HSE12s+SOC gives monoclinic Bi1 F8 Na5 [No. 12] (at the lattice parameters of Ag₅BiF₈) a calculated lowest direct bandgap of 5.487 eV.
HISS gives orthorhombic Ba2 Cu3 S5 [No. 65] (remark: doubtful: it relaxed to a cell whose proportions differ from the given one's by over 8%) a calculated energy band gap of 0.0 eV.
DFT-LDA gives LaYAgZn [F-43m] an electronic density of states near the Fermi level (within about 0.2 eV) of 1.056 states/eV per atom and an avg. Fermi velocity vF of 3.143 10⁵ m/s.
r2SCAN+D3(BJ) gives cubic Sb1 Sc3 [No. 223] a ΔEf of -0.6 eV per atom.